First-principles data

r²SCAN+D3(BJ)-ATM run on K2Na2ThO4 (C2/m) (remark: doubtful) finished: hole effective mass (harmonic mean over directions) = 3.824 m_e